DFT results

compound & symmetry & case & functional & remark & total-energy difference E − E(ordered P2/m) [meV per atom] \\
\hline
orthorhombic ordered Sc0.25In0.25Al0.5N & Imma & Imma order with 46% unlike pairs & rev-vdW-DF2 & doubtful: it includes the strain energy of another functional's geometry & 1.404 \\
YSc2N3 & C2/m & - & GGA-PBE & - & -15.51 \\
tetragonal ordered Sc0.5In0.5N & P4/mmm & - & GGA-PBEsol & - & 26.12 \\
Hf2ZrC3 & P21/m & - & GGA-PBE & doubtful: it includes the strain energy of another functional's geometry & -0.406 \\
orthorhombic Hf2N4NbTi & Cmmm & - & PET-MAD-S 1.6 (machine-learned potential) & - & 5.720 \\
monoclinic NbO5Ta & Cm & - & GGA-PBE & doubtful: it includes the strain energy of another functional's geometry & -0.463 \\
triclinic PtS4Zr & P-1 & - & r2SCAN+SOC & doubtful: it includes the strain energy of another functional's geometry & -46.07 \\
orthorhombic ordered Sc0.75In0.25N & Cmmm & - & PET-OMat-S+D3(BJ) (machine-learned potential) & - & -0.785 \\
rhombohedral PbSSeSn & R3m & - & SCAN & doubtful: it includes the strain energy of another functional's geometry & -9.549 \\
SnGeTe2 & P2/m & P4/mmm order & SevenNet-l3i5 (machine-learned potential) & - & 8.028 \\
monoclinic ordered W0.75Mo0.25 & C2/m & Immm order & SCAN & doubtful: it includes the strain energy of another functional's geometry & -1.565 \\
monoclinic HfN3Ti2 & C2/m & - & GGA-PBEsol & doubtful: it includes the strain energy of another functional's geometry & -2.999 \\
monoclinic ordered PtS0.5Se1.5 & Pm & Pm order with 42% unlike pairs & SevenNet-l3i5 (machine-learned potential) & doubtful: it includes the strain energy of another functional's geometry & 0.872 \\
monoclinic BiSbTe3 & P21/m & - & r2SCAN+rVV10 & doubtful: it includes the strain energy of another functional's geometry & -0.905 \\
monoclinic C3HfTa2 & P21/m & - & LAK & doubtful: it includes the strain energy of another functional's geometry & -10.85 \\
TaNbW2 & Pm & - & PET-MAD-S 1.6 (machine-learned potential) & - & 2.340 \\